First-principles data

compound, system, theory, remark, Ta solution energy with monoclinic TaON as source and monoclinic HfO2 as sink [eV per Ta], "change in the vacuum-level step ΔE_vac due to doping (high-E_vac minus low-E_vac surface, labeled before doping) [eV]"
unsupported 6-cation-layer (100) slab cleaved from ferroelectric o-Hf0.5Zr0.5O2 (Pca21), "polar axis c, Hf and Zr in alternate planes, 1×2 cell, bare, doped with 1 Ta for Hf and 1 N for O per 51 Å² cell, dopants in the second cation layer at the face with the lower vacuum level before doping", PBEsol on r2SCAN+rVV10 geometries, not checked against measurements; the doped film is only metastable, 0.403, 0.07